Computed values

PET-OMat-S (machine-learned potential) run on CsSnS3 in P-1 finished: formation energy = -0.73 eV/atom
PBEsol run on Cs₃SO₄H in P4̄3m, -1% uniaxial deformation along [111] finished: mean electron effective mass = 0.52 m_e
PBEsol run on iron antimonate in C2 finished: mean electron effective mass = 3.09 m_e
PET-MAD-S 1.6 (machine-learned potential) run on MgTaCu4 in F-43m, -0.75% biaxial strain in the (001) plane finished: energy relative to the unstrained cell = 0.846 meV/atom, mean in-plane stress, positive in tension = -1.341 GPa